Simulation summary

HSE06@PBE run on Cs₂PdC₂ in P3̄m1 finished: calculated lowest direct band-gap energy E_dir = 2.754 eV
DFT (PBE) run on RuIrAgCu in P3m1 finished: electronic density of states near the Fermi level (within about 0.2 eV) = 0.805 states/eV per atom, mean carrier speed at the Fermi energy = 4.502 10⁵ m/s
MACE-MPA-0 (machine-learned potential) run on PdCuSn₂ in P3̄m1 finished: formation energy per atom = -0.27 eV per atom
DFT (PBEsol) run on NaAu₂ in Fd3̄m finished: formation energy per atom = -0.32 eV per atom
DFT (PBEsol) run on zinc-blende GaAs, biaxial ε∥ = -2%, (001) plane finished: bulk modulus B0 = 77 GPa [lab value: unstrained GaAs (cubic, F-43m): bulk modulus = 75 GPa]
PET-MAD-S 1.6 (machine-learned potential) run on Al₂GaP₂As in I4̄m2 finished: V/N = 21.2 Å³ per atom
DFT (PBEsol) run on fcc Ca, external pressure of 1.5 GPa (remark: doubtful: the average over energy may be far from the value at the Fermi level itself, and can even change the other way) finished: electronic density of states near the Fermi level (within about 0.2 eV) = 1.224 states/eV per atom
DFT (PBE) run on NbRuRhCu in P4mm, constrained to the NbRuRhAl lattice finished: electronic density of states near the Fermi level (within about 0.2 eV) = 0.640 states/eV per atom, mean carrier speed at the Fermi energy = 3.490 10⁵ m/s
DFT (PBE) run on ScInN2 in P3m1 finished: lowest Γ-point phonon frequency excluding acoustic modes (imaginary reported as negative) = 120.6 cm-1
DFT (PBEsol) run on BaAl4 in Fmmm finished: c-axis length = 11.27 Å, ρ = 3.551 g cm⁻³, average nearest-neighbor distance = 2.835 Å, Ba–neighbour distance averaged over the 16 closest atoms = 3.533 Å [lab value: BaAl4 (I4/mmm): density = 3.54 g/cm³ (X-ray density)]
rigid-ion Morse (force field) run on low quartz (SiO₂) finished: lowest Γ-point phonon frequency excluding acoustic modes (imaginary reported as negative) = 166.2 cm-1
DFT (PBEsol) run on hcp Y in P6₃/mmc finished: electronic density of states near the Fermi level (within about 0.2 eV) = 1.944 states/eV per atom, GH = 26.77 GPa, E_VRH = 66.37 GPa, stiffness matrix element C11 = 77.26 GPa, stiffness matrix element C12 = 23.96 GPa, stiffness matrix element C13 = 24.16 GPa [lab value: shear modulus = 25.5 GPa (α), Young's modulus = 66.3 GPa (α), C11 = 77.9 GPa (hexagonal, single crystal, 298 K, adiabatic), C12 = 28.5 GPa (hexagonal, single crystal, 298 K, adiabatic), C13 = 20 GPa (hexagonal, single crystal, 298 K)]